Calculations on the reaction Ru(cyclo[CH2CHCHCHCHCH])(C6H6)* → Ru(C6H6)* + cyclo[CH2CHCHCHCHCH]* on Ru(10-15) with rev-vdW-DF2 (remark: this method puts whole depositions too far uphill) yield a Δ$_r$E for separately adsorbed species of -0.46 eV.

With RPBE//r²SCAN+rVV10, we obtain for the reaction Hacac → acac* + H* (by O-H scission; Hacac = acetylacetone (enol)) on bare Mo(110) (1.12 nm² cell) (remark: not checked against measurements) a final-state energy with products adsorbed, relative to reactants at infinite separation of -1.32 eV.